According to HSE06+BSE, CaMgS2O8 (P-3m1) has a binding energy of the lowest direct exciton of 1.288 eV, an energy of the lowest bright exciton of 6.736 eV and a refractive index at 589 nm with excitons of 1.638.
At the HISS level, In4NP3(11-20) surface (P3m1) (thickness t = 8.0 Å) shows a theoretical smallest direct gap of 1.904 eV.
At the rVV10 level, a sheet of SrI2 (R-3m) (3 layers) shows an ionization energy of 6.6 eV.
According to PBEsol, La2MnAu3Ge4 (lanthanum manganese gold germanide) (P-4m2) has a density of states within about 0.4 eV of the Fermi level of 0.479 states/eV per atom, a spin polarisation near the Fermi level of -22.34 % and a largest spin moment on one atom of 3.539 μB.
At the r²SCAN+D3(BJ) level, Sb substituting for S (site 2 of 3) in PtTa2S6 (C2/m) (1 in 18) shows a substitution energy of 2.3 eV.
According to HSE12, the (110) surface of MoNiAu2 (P4mm) (3.9 Å film) has a theoretical band gap of 0.0 eV.
According to r2SCAN, a (110) slab of TaO2 (tantalum oxide) (I4_1/a) (thickness t = 6.8 Å) has an ionization energy of 4.4 eV.
According to r²SCANh, Sc2NbVO8 (scandium niobium vanadium oxide) (Amm2) has an onset of strong absorption (10 per μm) of 5.096 eV, a reflectance at 589 nm of 11.96 %, a refractive index at 589 nm of 2.057, an extinction coefficient at 589 nm of 0.000, a refractive index at 193 nm of 2.633 and an extinction coefficient at 193 nm of 0.669.
At the HLE16 level, arsenopyrite-type FeAsSe(010) surface (thickness t = 11.6 Å) shows an ionization energy of 5.8 eV.
According to r2SCAN, Zn substituting for Ni in Na2NiH4 (I4/mmm) (1 in 9) has a substitution energy of 0.7 eV.
At the TM level, intermetallic Ni2Fe2Co3 (Cm) shows a density of states within about 0.4 eV of the Fermi level of 1.030 states/eV per atom, a spin polarisation near the Fermi level of -51.87 % and a largest spin moment on one atom of 2.502 μB.
According to r²SCAN+rVV10, Ti_{V} (site 2 of 2) in Sc3VO6 (scandium vanadium oxide) (R-3) (site fraction 1/4) has a net spin moment of the cell of 7 μB and a largest spin moment on one atom of 2.151 μB.
At the HSE06 level, Ag8In4B4PSe15 (P1) shows a theoretical widest gap near the Fermi level of 1.180 eV and a theoretical gap between filled and empty levels of 0.000 eV.
At the HSE06 level, intermetallic Sc2AgGa(110) surface (P4/mmm) (thickness t = 9.3 Å) (remark: doubtful: it includes the strain energy of another functional's geometry) shows a surface energy of 1.3 J/m2.
At the r²SCAN+rVV10 level, Pt_{Te}^{×} (site 3 of 4) in ordered PtS0.25Se0.75Te (Pm) (24-atom simulation cell) shows a mean outward shift of the defect site's first shell of neighbours of -0.059 Å and a largest shift of a host atom of 0.128 Å.
According to PBEsol, intermetallic MnPt2Al(110) surface (P4/mmm) (thickness t = 8.0 Å) (remark: not the ground state) has a spin polarisation near the Fermi level of -20.81 % and a largest spin moment on one atom of 4.167 μB.